ZrInMnF7 [No. 63] by HSE06 hybrid DFT => calculated least direct gap 5.13 eV
ZrPdF6 [No. 148] by GW (G₀W₀@r2SCAN) => calculated least direct gap 5.52 eV, quasiparticle weight at valence top 0.76, quasiparticle weight at conduction bottom 0.74
NpI4 [C2/c] by HSE06 hybrid DFT => calculated least direct gap 1.55 eV
Hf2Na5F13 [No. 12] by GW (G₀W₀@r2SCAN) => calculated least direct gap 11.49 eV, quasiparticle weight at valence top 0.81, quasiparticle weight at conduction bottom 0.90, calculated band gap with spin-orbit coupling 11.47 eV, calculated least direct gap with spin-orbit coupling 11.49 eV